First-principles data

At the r2SCAN+rVV10 level, Sr2N [P-3m1] shows a size of the N NMR quadrupolar coupling C_Q of 0.386 MHz and a highest pure quadrupole resonance frequency of nitrogen of 0.289 MHz.
At the r2SCAN+rVV10 level, triclinic C10H11ClN2O2S [P-1, No. 2] shows a size of the Cl NMR quadrupolar coupling C_Q of 68.4 MHz and a highest pure quadrupole resonance frequency of chlorine of 34.3 MHz.